Computed values

LAK on r²SCAN geometries predicts that cubic BN (F-43m) doped with C on 1.56% of the N sites (1.3×10²¹ cm⁻³) (periodic array of neutral dopants, at the undoped r2SCAN lattice, site symmetry 3m, no spin-orbit coupling) (remark: not checked against measurements; another form is close in energy, and other methods may prefer it) has a share of the conduction band edge on C of 0.5 % and a spin splitting of the conduction band edge (minority minus majority) of 0.006 eV. HSE06 on r²SCAN geometries gives an O atom (neighbours Ga at 1.81 Å (which has 4 O), Zn at 1.88 Å (4 O), Ga at 1.88 Å (3 O); 2.51 Å from the defect) at an O vacancy with one H 3.0 Å away (charge 0; as H on metal; the missing O was bonded to 2 Ga and 2 Zn; the metals nearest to the vacant site are Ga at 1.9 Å, Zn at 2.1 Å, Ga at 2.1 Å, Zn at 3.2 Å and Ga at 3.2 Å) in a-GaZnO (Ga:Zn = 2:1) (remark: a learned potential made the glass; this form is never the stable one in HSE06) a net s spin on the atom (in its PAW sphere) of 0.003 electrons and a net p spin on the atom (in its PAW sphere) of 0.032 electrons. HSE06 predicts that a molecule of N2 occupying an interstice of an amorphous InGaZnO4 network quenched at 3 kelvin per picosecond (remark: a learned potential made the glass; not checked against measurements; a lower hop is often missed; one hop doesn't show how mobile it is) has a standard deviation over sites beside voids of the lowest single-hop barrier (charge 0, N2 moves to another place) of 0.69 eV. binary-encounter-Bethe (BEB) theory on G0W0 levels//ωB97X-D3(BJ) gives gaseous MoO(NH2)2 (name: diamidooxomolybdenum) (remark: not checked against measurements; a ground state's spin is unsure) a total electron-impact ionization cross section at 8 eV of 0.258 Å², a total electron-impact ionization cross section at 10 eV of 0.778 Å², a total electron-impact ionization cross section at 12 eV of 1.50 Å², a total electron-impact ionization cross section at 15 eV of 3.06 Å², a total electron-impact ionization cross section at 20 eV of 5.76 Å² and a total electron-impact ionization cross section at 30 eV of 9.37 Å².